First-principles data

Within BEEF-vdW, Bi_i^× in Bi2PbS4 (R-3m, rhombohedral) (28-atom cell, μi = μi(pure element)) (remark: doubtful: it includes the strain energy of another functional's geometry) is found to have a formation energy E_f of 3.08 eV.

Within r2SCAN meta-GGA, V_S^× (next to 1 Mo and 2 Zr) in a sheet of MoWZrS6 (27-atom cell, μi = μi(pure element)) is found to have a formation energy E_f of 2.56 eV.